Formula	Symmetry	Case	Theory	Calculated direct band gap [eV]
K₃Na₂I₅	Immm, No. 71	(100) surface, 9.5 Å thin film	DFT-r2SCAN	4.037